In3GaAs4 (Amm2) by r2SCAN+rVV10 -> computed E$_{LUMO}$ − E$_{HOMO}$ 0.134 eV
Sn$_4$Ge$_3$Si$_9$ (Pm), neutral v$_{\mathrm{Ge}}$ (next to 2 Ge, 1 Si and 1 Sn), 32-atom cell by DFT-HSE06 -> computed E$_{LUMO}$ − E$_{HOMO}$ 0.000 eV
Cs$_2$UO$_2$Cl$_4$ (C2/m), neutral v$_{\mathrm{O}}$, 36-atom cell by DSH -> computed E$_{LUMO}$ − E$_{HOMO}$ 4.877 eV, total magnetization of the cell 2 μB, max. atomic spin moment m$_s$ 1.413 μB
Pb3SSe2 (P-1) by SG4 -> computed E$_{LUMO}$ − E$_{HOMO}$ 0.137 eV
LiNbO3-type ZnSnO$_3$ (R3c), Sc$_{\mathrm{Sn}}$, 1 in 8 by DFT-HSE06 -> computed E$_{LUMO}$ − E$_{HOMO}$ 0.000 eV
Mg$_3$Zn$_5$O$_8$ (Fmm2), Au$_{\mathrm{Mg}}$ (site 2 of 2), 1 in 6 by LDA+U -> computed E$_{LUMO}$ − E$_{HOMO}$ 0.074 eV
Rb$_3$IrO$_4$ (I4/mmm), Cl$_{\mathrm{O}}$, 25% Cl by DFT-HSE06 -> computed E$_{LUMO}$ − E$_{HOMO}$ 2.388 eV, total magnetization of the cell 1 μB, max. atomic spin moment m$_s$ 0.420 μB
MgTiF$_6$ (Fm$\bar{3}$m), Au$_{\mathrm{Mg}}$, 1 in 8 by DFT-HSE06 -> computed E$_{LUMO}$ − E$_{HOMO}$ 3.057 eV, total magnetization of the cell 1 μB, max. atomic spin moment m$_s$ 0.694 μB